Simulation summary

TiN(111), with a full layer of O in the places of the next N was studied in r2SCAN+rVV10 (remark: an idealized termination), where its d-band centre of top-layer Ti relative to the Fermi level equals 0.68 eV.
bare C54-TiSi2(001) was studied in r2SCAN+rVV10 (remark: the thin slab distorts; the surface is metastable, as it has a lower form), where its d-band centre of top-layer Ti relative to the Fermi level equals 1.00 eV.